First-principles data

With DFT (r2SCAN), we obtain for the (111) surface of Ti3InB in Pm-3m a work function of 4.67 eV.
With PET-MAD, anharmonic (SCPH), on a structure that the potential relaxed and DFT didn't, we obtain for LuN in Fm-3m (temperature: 300) a static ω_min in the supercell (SCPH, ML potential, T = 300 K) of 70 cm^-1, a lowest static phonon frequency among unit-cell-doubling modes at 300 K from SCPH using a machine-learning interatomic potential of 105 cm^-1, a static frequency of the lowest Γ-point optical phonon, if polar, at 300 K from SCPH with a machine-learned potential of 320 cm^-1, an anharmonicity score σ^A with quantum zero-point fluctuations at 300 K from SCPH using an MLIP of 0.15, a SCPH phonon free energy at 300 K using a machine learning interatomic potential of 21.6 meV/atom and a dynamical stabilization temperature (SCPH, machine-learned potential) of 0.0 K.
With DFT (r2SCAN), we obtain for Ni4Zn3Si in P4/mmm, No. 123 an incompressibility of 174 GPa.
Calculations on PbCu2HgTe2S2 in C2, No. 5 with r2SCAN+rVV10 yield an E_form of -0.19 eV/atom.